Relaxed structures from a DFT study of Be on C's site next to Si on C's site in C (Fd-3m)

They can include metastable forms, forms that only their symmetry keeps from distorting, and reference structures, such as a clean host or a free molecule. Many lattices were held, and may come from another functional. Learned potentials proposed many of the starting structures, and made any amorphous part.

A supercell with the defect (1 Be, 214 C and 1 Si atoms, charge -1, net moment 1 μB), relaxed in HSE06:
216
Lattice="0 0 10.6793 0 -10.6793 0 10.6793 0 0" pbc="T T T"
C 4.076 -6.746 0.333
C 0.442 -10.238 0.445
C 4.006 -10.234 0.443
C 7.568 -10.238 0.444
C 2.223 -8.458 0.443
C 5.803 -8.473 0.44
C 9.33 -8.47 0.443
C 0.407 -6.717 0.434
C 7.564 -6.676 0.443
C 5.788 -4.893 0.443
C 9.342 -4.897 0.447
C 4.047 -3.077 0.434
C 7.569 -3.112 0.445
C 2.227 -1.332 0.447
C 5.8 -1.32 0.443
C 9.338 -1.329 0.448
Si 2.305 -4.976 0.525
C 0.426 -3.096 0.464
C 6.683 -9.353 1.331
C 10.22 -9.358 1.337
C 3.112 -9.345 1.332
C 1.301 -7.594 1.347
C 4.913 -7.583 1.306
C 8.449 -7.568 1.334
C 6.675 -5.782 1.332
C 10.224 -5.788 1.337
C 4.924 -3.971 1.347
C 8.453 -4.003 1.337
C 3.118 -2.215 1.337
C 6.689 -2.21 1.337
C 10.218 -2.209 1.338
C 1.333 -0.444 1.337
C 4.898 -0.44 1.334
C 8.453 -0.443 1.336
C 1.249 -3.919 1.445
Be 3.377 -6.048 1.598
C 2.223 -10.234 2.226
C 5.786 -10.232 2.224
C 9.337 -10.239 2.226
C 0.421 -8.477 2.223
C 3.999 -8.456 2.219
C 7.562 -8.456 2.224
C 5.786 -6.669 2.219
C 9.337 -6.677 2.227
C 7.564 -4.893 2.226
C 5.807 -3.091 2.223
C 9.336 -3.111 2.232
C 0.441 -1.327 2.232
C 4.007 -1.328 2.227
C 7.569 -1.327 2.226
C 2.113 -6.747 2.296
C 0.407 -4.884 2.266
C 4.077 -4.782 2.296
C 2.215 -3.077 2.266
C 1.328 -9.352 3.119
C 4.892 -9.341 3.111
C 8.45 -9.345 3.115
C 3.087 -7.583 3.133
C 6.671 -7.562 3.111
C 10.224 -7.569 3.119
C 1.301 -5.797 3.144
C 4.913 -5.756 3.133
C 8.449 -5.784 3.118
C 3.127 -3.971 3.144
C 6.682 -3.998 3.119
C 10.209 -4.005 3.14
C 1.335 -2.199 3.14
C 4.899 -2.215 3.119
C 8.453 -2.22 3.119
C 3.114 -0.44 3.118
C 6.675 -0.441 3.115
C 10.23 -0.443 3.119
C 0.441 -10.236 4.009
C 4.004 -10.232 4.005
C 7.563 -10.232 4.005
C 2.221 -8.473 4.023
C 5.781 -8.451 4.001
C 9.338 -8.456 4.006
C 0.422 -6.673 4.027
C 4 -6.669 4.005
C 7.562 -6.674 4.005
C 2.223 -4.893 4.007
C 5.804 -4.891 4.023
C 9.33 -4.893 4.02
C 0.44 -3.11 4.016
C 4.004 -3.091 4.027
C 7.567 -3.111 4.009
C 2.223 -1.32 4.02
C 5.787 -1.329 4.006
C 9.343 -1.334 4.008
C 3.111 -9.353 4.903
C 6.672 -9.342 4.892
C 10.231 -9.346 4.895
C 1.328 -7.569 4.902
C 4.892 -7.562 4.89
C 8.45 -7.566 4.894
C 3.112 -5.782 4.895
C 6.683 -5.781 4.903
C 10.22 -5.787 4.908
C 1.334 -4.004 4.899
C 4.899 -3.998 4.901
C 8.45 -4.003 4.902
C 3.118 -2.21 4.908
C 6.676 -2.221 4.895
C 10.233 -2.223 4.901
C 1.333 -0.441 4.902
C 4.896 -0.441 4.894
C 8.453 -0.444 4.896
C 2.224 -10.238 5.788
C 5.785 -10.232 5.782
C 9.343 -10.236 5.785
C 0.441 -8.459 5.786
C 4.004 -8.455 5.782
C 7.563 -8.455 5.782
C 2.223 -6.676 5.784
C 5.786 -6.674 5.782
C 9.337 -6.676 5.788
C 0.442 -4.895 5.788
C 4.006 -4.893 5.784
C 7.568 -4.894 5.788
C 2.226 -3.112 5.788
C 5.789 -3.111 5.786
C 9.345 -3.114 5.789
C 0.444 -1.335 5.789
C 4.007 -1.327 5.788
C 7.566 -1.334 5.785
C 1.333 -9.353 6.67
C 4.896 -9.344 6.67
C 8.453 -9.346 6.673
C 3.114 -7.568 6.669
C 6.675 -7.566 6.67
C 10.23 -7.569 6.672
C 1.333 -5.787 6.673
C 4.898 -5.784 6.669
C 8.453 -5.786 6.672
C 3.117 -4.003 6.673
C 6.683 -4.003 6.67
C 10.234 -4.006 6.677
C 1.336 -2.225 6.677
C 4.899 -2.22 6.672
C 8.457 -2.224 6.676
C 3.116 -0.443 6.672
C 6.676 -0.444 6.673
C 10.234 -0.447 6.676
C 2.223 -8.47 7.549
C 5.8 -4.893 7.549
C 0.444 -10.239 7.564
C 4.007 -10.238 7.557
C 7.566 -10.235 7.563
C 5.787 -8.456 7.558
C 9.343 -8.458 7.563
C 0.441 -6.682 7.556
C 4.007 -6.677 7.557
C 7.569 -6.676 7.557
C 2.227 -4.897 7.561
C 9.338 -4.898 7.558
C 0.448 -3.118 7.568
C 4.012 -3.111 7.556
C 7.569 -3.114 7.564
C 2.229 -1.329 7.558
C 5.789 -1.334 7.563
C 9.347 -1.337 7.566
C 3.118 -9.358 8.44
C 1.335 -7.59 8.429
C 4.899 -7.569 8.444
C 8.452 -7.569 8.449
C 3.118 -5.787 8.444
C 6.689 -5.787 8.44
C 10.219 -5.788 8.438
C 4.921 -4.004 8.428
C 3.118 -2.209 8.438
C 4.899 -0.443 8.449
C 10.232 -9.352 8.452
C 6.676 -9.345 8.45
C 1.341 -4.011 8.455
C 8.457 -4.006 8.454
C 6.682 -2.223 8.452
C 10.238 -2.229 8.458
C 1.336 -0.448 8.454
C 8.457 -0.447 8.454
C 2.226 -10.238 9.341
C 5.789 -10.236 9.34
C 9.345 -10.239 9.343
C 0.44 -8.466 9.339
C 4.004 -8.477 9.321
C 7.566 -8.459 9.34
C 2.214 -6.717 9.306
C 5.807 -6.673 9.321
C 9.336 -6.682 9.34
C 0.426 -4.914 9.325
C 4.047 -4.884 9.306
C 7.569 -4.895 9.341
C 2.244 -3.096 9.325
C 5.797 -3.11 9.339
C 9.348 -3.118 9.347
C 0.448 -1.339 9.347
C 4.012 -1.327 9.34
C 7.569 -1.335 9.343
C 1.249 -5.895 10.148
C 3.225 -3.919 10.148
C 4.899 -9.352 10.227
C 8.45 -9.353 10.232
C 1.334 -9.349 10.233
C 3.127 -7.594 10.201
C 6.682 -7.569 10.227
C 10.209 -7.59 10.234
C 4.924 -5.797 10.201
C 8.453 -5.787 10.232
C 6.68 -4.004 10.233
C 10.235 -4.011 10.24
C 1.341 -2.226 10.24
C 4.921 -2.199 10.233
C 8.457 -2.225 10.235
C 3.117 -0.444 10.232
C 6.683 -0.441 10.232
C 10.234 -0.448 10.235
